DFT results

* LiAuGa (P63/mmc): r2SCAN bulk modulus 77 GPa
* Ga<sub>3</sub>Fe<sub>3</sub>Mn<sub>2</sub> (C2/m): r2SCAN bulk modulus 106 GPa
* Ti3Cu2O (P4132): r2SCAN bulk modulus 164 GPa
* stannite HgCu<sub>2</sub>GeS<sub>4</sub>: r2SCAN bulk modulus 77 GPa
* cobalt distannide (C2/m): r2SCAN bulk modulus 88 GPa
* CaNi2Ge2 (I4/mmm): r2SCAN bulk modulus 97 GPa
* Fe<sub>5</sub>B<sub>3</sub> (I4/mcm): r2SCAN bulk modulus 228 GPa
* ZnMg<sub>2</sub>Li (Fm-3m): r2SCAN bulk modulus 44 GPa
* NbBa<sub>2</sub>N<sub>3</sub> (C2/c): r2SCAN bulk modulus 67 GPa
* AuPtNb<sub>6</sub> (Pm-3): r2SCAN bulk modulus 205 GPa
* InAg<sub>7</sub>K<sub>24</sub>F<sub>48</sub> (P-1): r2SCAN bulk modulus 35 GPa
* Ba2SrB18 (P4/mmm): r2SCAN bulk modulus 151 GPa
* NaSbSe<sub>2</sub> (R-3m): r2SCAN+rVV10 bulk modulus 42 GPa
* half-Heusler IrZrSb: r2SCAN bulk modulus 162 GPa
* Co23Rh24InAs24 (Pm): r2SCAN bulk modulus 192 GPa
* Ti8C5 (R-3m): r2SCAN bulk modulus 180 GPa